| Crystal | System | Theory | Remark | C_Q (e²qQ/h) of ¹⁷O [MHz] |
|---|---|---|---|---|
| a-InGaZnO (In:Ga:Zn = 1:3:2) | O atom (bonded to 1 Ga and 2 Zn; 3.56 Å from the defect) at interstitial H (charge +1; as a hydroxyl; nearest metals Ga at 2.4 Å, Ga at 2.5 Å, Ga at 2.5 Å, Ga at 2.7 Å and In at 3.2 Å) | HSE06 on r2SCAN geometries | such values missed their lab check; a learned potential made the glass | 5.40 |
| a-InGaZnO (In:Ga:Zn = 5:1:3) | O atom (bonded to 4 In at 2.13 to 2.30 Å), quenched sample no. 2, free of defects | HSE06 on r2SCAN geometries | such values missed their lab check; a learned potential made the glass | -2.94 |